DFT results

When the recoil ejection of N from the surface of bare θ-TaN(0001), ending in Ta (kick along the outward normal to the N atom, which has 6 N-Ta bonds to the surface and lies 1.47 Å below the highest atom, 0.89 nm² cell at 0 K, one trajectory after a recoil of 11.13 eV) is calculated with r2SCAN molecular dynamics, the local magnetic moment in the atomic spheres of the N at 4.48 fs is 0.00 μB, the local magnetic moment in the atomic spheres of the N at 9.9 fs is 0.00 μB, the local magnetic moment in the atomic spheres of the N at 15.7 fs is 0.00 μB, the local magnetic moment in the atomic spheres of the N at 21.99 fs is 0.00 μB, the local magnetic moment in the atomic spheres of the N at 26.33 fs is 0.00 μB and the local magnetic moment in the atomic spheres of the N at 31.66 fs is 0.00 μB.